Simulation summary

HSE06 ΔSCF on r²SCAN+rVV10 geometries gives a Si atom (in C2H6ClSi; bonded to 2 C and Cl, and to O of the surface) of reacted SiMe2Cl2 (split into C2H6ClSi (on O) and Cl (on Hf)) on non-crystalline HfO2 carrying 6.7 OH per nm² of surface (at a coverage of 0.84/nm²) (remark: its lab check passed, but had no case like this; one small patch, and a learned potential made the glass; other products may be lower) a Si 2p3/2 core-level binding energy (CLBE, from the surface's pre-adsorption vacuum level, aligned to one measured peak) of 106.25 eV. PW6B95-D3(BJ)//ωB97X-D3(BJ) predicts that the gas-phase ligand exchange WO2(CH3)Cl + Al(CH3)3 → WO2(CH3)2 + Al(CH3)2Cl (remark: not checked against measurements; the saddle lies below the separated products) has an activation enthalpy at 298 K relative to the separated reactants on the singlet surface of -55.9 kJ mol⁻¹. B3LYP-D4/C-PCM predicts that the fourth transition state in the aqueous cleavage of the Ge-O bond of Ge(OH)3-OGe(OH)3 (a cluster model of GeO2) by oxalic acid (3 further explicit waters, etchant at 1 mol/L, associative path; at this point: H transfer) has a d(Ge–O) for the bond to the leaving group of 1.886 angstrom and an absolute value of the imaginary frequency of 220 cm^-1. r²SCAN with half a core hole predicts that an O atom (neighbours Zn at 1.91 Å (which has 4 O), Zn at 1.97 Å (4 O), In at 2.02 Å (6 O)) in amorphous InGaZnO4 generated with a cooling rate of 3 K/ps (quenched configuration 2, free of defects, after an energy-lowering rearrangement, broadening width 1 eV, measured ZnO peak used as the energy calibration standard) (remark: not checked against measurements; a learned potential made the glass) has an O K-edge XAS peak cross-section (1st of 5 peaks) of 0.98 Mb, an O K-edge XANES peak height (absolute cross section, 2nd of 5 peaks) of 0.86 Mb, an absolute height of the 3rd of 5 oxygen K-edge absorption peaks of 0.85 Mb, an O K-edge absorption cross section at the 4th of 5 peaks of 0.54 Mb and an O K-edge absorption cross section at the 5th of 5 peaks of 0.44 Mb. B3LYP-D4/C-PCM gives the third transition state in the aqueous cleavage of the Si-Si bond of Si(SiH3)2F-SiH3 (a cluster model of silicon) by F⁻ with NH4⁺ (3 further explicit waters, etchant at 1 mol/L, its parts already together, associative path; at this point: Si-O forms and H transfer) a silicon–silicon separation along the bond to the leaving group of 4.527 angstrom, an absolute value of the imaginary frequency of 326 cm^-1, a Si···O distance for the bond being formed of 2.116 angstrom and a ∠(forming bond, bond to LG) of 37 °. PBEsol predicts that the band of the antisymmetric N-C stretch of CH3 bonded to N (3 modes per cell) at the reacting site after the step O-H* + Hf(NMe2)4 → O-Hf(NMe2)3* + HNMe2 on β-Si3N4(0001) with OH and NH coverages of 6.0 and 6.0 nm⁻² (cell area 1.5 nm²) (remark: not checked against measurements; the product may have lower forms; rough, from few k-points) has a sum of the two in-plane components of the infrared intensity per cell of 110 km/mol. binary-encounter-Bethe (BEB) theory on G0W0 levels//ωB97X-D3(BJ) gives gaseous InCl2(NEtMe) (name: dichloro(ethylmethylamido)indium) (remark: not checked against measurements) a total ionization cross section at an incident electron energy of 10 eV of 0.181 Å², a total ionization cross section at an incident electron energy of 12 eV of 0.687 Å², a total ionization cross section at an incident electron energy of 15 eV of 3.21 Å², a total ionization cross section at an incident electron energy of 20 eV of 8.16 Å², a total ionization cross section at an incident electron energy of 30 eV of 15.1 Å² and a total ionization cross section at an incident electron energy of 50 eV of 20.8 Å². binary-encounter-Bethe (BEB) theory on Hartree-Fock orbitals with an ωB97M-V threshold gives gaseous Y(iPr)Cl2 (name: dichloro(isopropyl)yttrium) (remark: not checked against measurements) a σ_max (total electron-impact ionization) of 18.5 Å² and an electron energy E_max at peak ionization cross section of 71 eV. r2SCAN gives zinc blende AlN with Y on 16.7% of the cation sites (stress-free, one quasi-random Al40Y8N48 cell) (remark: not checked against measurements) an energy difference from the wurtzite phase, E − E_wurtzite of 137.5 meV per formula unit. r2SCAN predicts that V_Zr–Ta_Hf in HfZrO4 (space group Pc, no. 7) (polar orthorhombic phase, Hf and Zr in alternate (001) planes, charge -3, atom: O with 1 Ta at 1.83 Å and 1 Hf at 2.09 Å, 1.8 Å from the defect) has a QTAIM atomic charge of O in the ground state of -1.15 e and a change in O Bader charge relative to the perfect crystal of 0.17 e. rev-vdW-DF2 gives NiCl2 adsorbed on Ni-precovered (15.6 nm⁻²) Si-terminated NiSi2(111) (surface cell area 1.15 nm²) a net QTAIM charge on the adsorbate of -0.64 e, an adsorption-induced work function change of 0.39 eV and a highest harmonic wavenumber of the adsorbate of 365 cm^-1. rev-vdW-DF2 predicts that the reaction CH3NC* → CH3N* + C* on Sc/Si-terminated ScSi(010) (axes c < a < b) (remark: this method missed its lab check) has an activation energy from the adsorbed reactant of 1.23 eV.